First-principles data

amorphous Ga-Zn-O with Ga:Zn = 1:2, O atom (of a hydroxyl; neighbours Zn at 1.97 Å (which has 4 O), Zn at 2.01 Å (5 O), Zn at 2.05 Å (4 O); H at 0.980 Å; 0.98 Å from the defect) at interstitial H (charge +1; as a hydroxyl; nearest metals Zn at 2.3 Å, Zn at 2.4 Å, Ga at 2.5 Å, Zn at 2.5 Å and Zn at 2.6 Å), broadened by 1 eV, energy scale aligned to the experimental peak of ZnO; r2SCAN with half a core hole (remark: such values missed their lab check; a learned potential made the glass); O K-edge onset energy (σ = 0.25 Mb): 534.37 eV; centroid energy of the O K-edge absorption spectrum between 528 and 548 eV: 540.30 eV; oxygen K-edge absorption peak energy (1st of 2 peaks): 539.6 eV; energy position of oxygen K-edge XANES peak 2 of 2: 543.5 eV
one Cl atom on free-standing monolayer h-BN with a six-atom hole (one ring) whose 6 rim atoms each carry one H, at the transition state for passing through; r2SCAN+rVV10; distance from the centre plane of the sheet: 1.48 Å; net Bader charge of chlorine: -0.40 e; local moment of Cl in the PAW sphere: 0.34 Bohr magnetons; closest Cl···H contact distance between guest and sheet: 1.93 Å; closest Cl···B contact distance between guest and sheet: 2.44 Å; maximum displacement magnitude u_max among sheet atoms: 2.34 Å
baddeleyite-type hafnium dioxide, substitutional Ba on the Hf site complexed with substitutional Nb on the Hf site, charge -2, spin 1/2, about C1 symmetry, nucleus: O with 3 Hf at 2.02 to 2.38 Å, 1 O at 2.32 Å and 1 Nb at 2.38 Å, 2.38 Å from the atom with the most spin; DD-PBE0 on HSE06 geometries; isotropic ¹⁷O hyperfine constant A_iso: -0.76 MHz; ¹⁷O anisotropic HFCC A_aniso (A∥ = A_iso + 2A_aniso): -2.40 MHz; ¹⁷O CQ: 1.64 MHz; atomic spin population (Voronoi partitioning): 0.023 electrons
α-aluminium oxide (R-3c, No. 167), substitutional Se on the O site, neutral charge state; HSE06 (partly with r2SCAN force constants) + T-matrix (remark: not checked against measurements); ν_res, lowest resonant scattering frequency of phonons, sharp or broad, from phase shifts: 4.0 THz
α-cristobalite SiO2(101) surface with 4.9 single silanol groups per nm², band of the Si-O stretch of OH bonded to Hf and Si (one mode per cell) at the reacting site before the step O-HfBr3* + H → O-HfBr2* + HBr (earlier: HfBr4 binds at O-H and loses Br as HBr), in-plane cell area of 1.6 nm²; DFT (PBEsol) (remark: such values missed their lab check in r2SCAN+rVV10; less sure, as it couples to atoms that were held); harmonic vibrational frequency: 802 cm⁻¹
(10-10)-oriented β-Si3N4 covered by NH2 and NH species at respective areal densities of 4.5 and 4.5 per nm², etch step (*N)2Si(OH)2 + H2O(g) → (*N)Si(OH)3 + *NH (H2O breaking the Si-N back bond, with a neighbouring group of the surface as the proton's relay; once the site has reacted with 1 H2O), simulation cell of 1.32 nm²; r2SCAN+rVV10; interatomic distance between the newly bonded Si and O atoms in the product: 1.61 Å; r(N–H) of the shorter new bond in the product: 1.01 Å; interatomic distance of the longer newly formed N-H bond in the product: 1.02 Å
gaseous Ta(SiF2CH3)(CH3)2Cl2; ωB97X-D3(BJ); dipole moment: 3.12 D
amorphous In-Ga-Zn oxide (In:Ga:Zn = 3:2:1), Zn atom (bonded to 5 O; 3.63 Å from the defect) at interstitial H (charge -1; as a hydroxyl; nearest metals Ga at 2.5 Å, Ga at 2.6 Å, Ga at 2.6 Å, In at 2.8 Å and In at 2.8 Å); LAK on r2SCAN geometries (remark: such values missed their lab check; a learned potential made the glass; it may ionize in a larger cell; metals trap two of the electrons, and in HSE06 such forms are almost never as stable as charge +1; includes a lasting rearrangement of the glass); ⁶⁷Zn C_Q: -11.8 MHz